DFT results

compound & symmetry & system & functional & remark & isotropic component of the aluminum-27 hyperfine interaction [MHz] & ²⁷Al anisotropic hyperfine constant b (A∥ = a + 2b) [MHz] \\
\hline
wurtzite AlN & P63mc, no. 186 & V(Al)–Mg(Al) center, charge -1, spin 3/2, about Cs symmetry, nucleus: Al with 4 N at 1.83 to 1.90 Å, 1.83 Å from the atom with the most spin, mean of 2 alike & HSE06 & the isotropic part lacks core polarization & -9.27 & 0.52 \\